{"compound": "m-hafnium dioxide", "system": "tin–nitrogen defect pair (Sn_Hf–N_O), most stable geometry for each charge state", "method": "DD-r2SCAN", "remark": "its two charges lie on unlike sites or axes; not checked against measurements", "charge-state transition level (+2/+1) referenced to the VBM [eV]": 2.21, "linear pressure coefficient of ε(+2/+1) − E_VBM [meV/GPa]": 3, "pressure derivative of the (+2/+1) level depth below the conduction-band minimum [meV/GPa]": 5}
{"compound": "low-cristobalite SiO2(101) (single-silanol coverage: 4.9 nm⁻²)", "system": "band of the rock of CH3 bonded to O (4 modes per cell) at the reacting site after the step O-Hf(OMe)3* + H2S → O-Hf(OMe)2(SH)* + MeOH (earlier: Hf(OMe)4 monomer binds at O-H and loses OMe as MeOH), cell area 1.6 nm²", "method": "rev-vdW-DF2", "remark": "such values missed their lab check in r2SCAN+rVV10; the product may have lower forms", "mean harmonic wavenumber weighted by IR intensity [cm-1]": 1142}